PBEsol gives ScOsGe (P-62m) a magnetic moment of 0.00 μB/atom.

r2SCAN gives Cr2O4F (C2/c, monoclinic) a magnetic moment of 0.00 μB/atom.

r2SCAN gives Nb2GeSi2As (P4mm) a magnetic moment of 0.00 μB/atom.

HSE06+D3 gives CaSnS3 (Pnma) a magnetic moment of 0.00 μB/atom.